Simulation summary

According to DFT-r2SCAN, a Zn atom (bonded to 5 O; to 4 O without the defect; 3.19 Å from the defect) at an O vacancy holding one H (charge +1; as H on metal; the missing O was bonded to 1 In, 2 Ga and 1 Zn; nearest metals Zn at 2.0 Å, Ga at 2.2 Å, In at 2.3 Å, Zn at 3.3 Å and Ga at 3.4 Å) in amorphous-phase InGaZnO4 (remark: such values missed their lab check; a learned potential made the glass; includes a lasting rearrangement of the glass) has a C_Q(⁶⁷Zn) of 19.0 MHz and an asymmetry parameter of the nuclear quadrupole interaction of 0.76.